DFT results

Crystal	Space group	System	Method	Remark	Result
FeCoMn	Pnma	under uniaxial strain of -1% in the [010] direction	MACE-MPA-0 (machine-learned potential)	-	total energy per atom referenced to zero strain 1.059 meV/atom; σ (uniaxial, tension positive) -3.216 GPa
Cs$_3$Cl$_2$Br	P$\bar{6}$m2	under uniaxial strain of +1.6% in the [0001] direction	LDA	-	total energy per atom referenced to zero strain 0.799 meV/atom; σ (uniaxial, tension positive) 0.405 GPa
Mn2FeCo4Ni5	Pmm2	-1.5% biaxial strain in the (001) plane	MEAM (force field)	-	total energy per atom referenced to zero strain 4.023 meV/atom; average in-plane stress (tensile positive) -3.911 GPa
Nb$_3$B$_2$	P4/mbm	under uniaxial strain of +1% in the [110] direction	PET-MAD-S 1.6 (machine-learned potential)	-	total energy per atom referenced to zero strain 1.266 meV/atom; σ (uniaxial, tension positive) 3.270 GPa
TiSb$_3$P	Pm	under uniaxial strain of +2% in the [010] direction	r2SCAN	doubtful	total energy per atom referenced to zero strain 2.500 meV/atom
Co$_2$Sn$_3$	P$\bar{4}$c2	+2% (001) biaxial strain	PBEsol	doubtful	total energy per atom referenced to zero strain 8.838 meV/atom
hexagonal close-packed Ni	-	under uniaxial strain of -1.5% in the [0001] direction	MEAM (force field)	-	total energy per atom referenced to zero strain 2.591 meV/atom; σ (uniaxial, tension positive) -5.085 GPa
KAlSe2	I4/mcm	+2.4% biaxial strain in the (001) plane, other dimensions held	PBEsol+D3(BJ)	-	total energy per atom referenced to zero strain 5.005 meV/atom; average in-plane stress (tensile positive) 1.551 GPa
MnPd$_5$Si	P4/mmm	+3.6% (001) biaxial strain	MACE-MPA-0 (machine-learned potential)	-	total energy per atom referenced to zero strain 24.31 meV/atom; average in-plane stress (tensile positive) 6.481 GPa
BaGe$_4$O$_9$	P321	+1.6% (11$\bar{2}$0) biaxial strain	rigid-ion Morse (force field)	-	total energy per atom referenced to zero strain 3.348 meV/atom; average in-plane stress (tensile positive) 2.377 GPa
Sc6SeTe8	P3m1	+2% biaxial strain in the (0001) plane	rev-vdW-DF2	-	total energy per atom referenced to zero strain 5.842 meV/atom; average in-plane stress (tensile positive) 1.621 GPa
ordered In$_{0.8}$Ga$_{0.2}$As$_{0.2}$Sb$_{0.8}$	Imm2	-0.8% (001) biaxial strain	PBEsol	doubtful	total energy per atom referenced to zero strain 0.866 meV/atom
Pd$_3$Ag$_2$	P4/mmm	+1% (001) biaxial strain	PET-OMat-S (machine-learned potential)	-	total energy per atom referenced to zero strain 0.983 meV/atom; average in-plane stress (tensile positive) 0.905 GPa
body-centered cubic Ta	-	+2.25% [001]/[110] shear strain	EAM (force field)	-	total energy per atom referenced to zero strain 2.489 meV/atom; tangential stress 1.982 GPa
Sc2CF2	R-3m	+1.5% shear strain between [11-20] and [0001]	rev-vdW-DF2	-	total energy per atom referenced to zero strain 0.100 meV/atom; tangential stress 0.140 GPa
ordered HgS$_{0.2}$Te$_{0.8}$	Imm2	biaxially strained by +3% in the (010) plane, cell otherwise fixed	PBEsol	-	total energy per atom referenced to zero strain 16.89 meV/atom; average in-plane stress (tensile positive) 2.579 GPa
MgC$_2$	P4$_2$/mnm	biaxially strained by +3% in the (100) plane, cell otherwise fixed	PBEsol	-	total energy per atom referenced to zero strain 9.931 meV/atom; average in-plane stress (tensile positive) 4.292 GPa
Ta$_2$PdS$_6$	C2/m	biaxially strained by +3% in the (100) plane, cell otherwise fixed	r²SCAN+D3(BJ)	-	total energy per atom referenced to zero strain 19.38 meV/atom; average in-plane stress (tensile positive) 5.131 GPa
Ca2CrP3	P-1	-1% biaxial strain in the (001) plane	PET-OMAD-S (machine-learned potential)	-	total energy per atom referenced to zero strain 0.887 meV/atom; average in-plane stress (tensile positive) -0.762 GPa
Co4PtNi3	C2/m	-2.25% biaxial strain in the (100) plane	EAM (force field)	-	total energy per atom referenced to zero strain 13.82 meV/atom; average in-plane stress (tensile positive) -9.205 GPa
ordered In$_{0.2}$Ga$_{0.6}$Al$_{0.2}$Sb	Cm	under uniaxial strain of +1.5% in the [1$\bar{1}$00] direction	LDA	-	total energy per atom referenced to zero strain 1.520 meV/atom; σ (uniaxial, tension positive) 1.139 GPa
CsGeTaS$_5$	P$\bar{1}$	+2.4% (001) biaxial strain	PBEsol	-	total energy per atom referenced to zero strain 2.616 meV/atom; average in-plane stress (tensile positive) 0.773 GPa
ordered Ta$_{0.5}$Nb$_{0.5}$Ir$_3$	P$\bar{6}$m2	+4.5% (0001) biaxial strain	SevenNet-0 (machine-learned potential)	-	total energy per atom referenced to zero strain 39.07 meV/atom; average in-plane stress (tensile positive) 8.976 GPa
SiO$_2$	P6$_2$22	under uniaxial strain of -0.8% in the [0001] direction	BKS (force field)	-	total energy per atom referenced to zero strain 0.280 meV/atom; σ (uniaxial, tension positive) -0.799 GPa